First-principles data

Formula, Symmetry, Theory, Result
α-ThC2, C2/c, r²SCAN+rVV10, net magnetization 0.00 μB per atom
NiCu6H2, R-3m, DFT-r2SCAN, formation energy per atom 0.03 eV atom⁻¹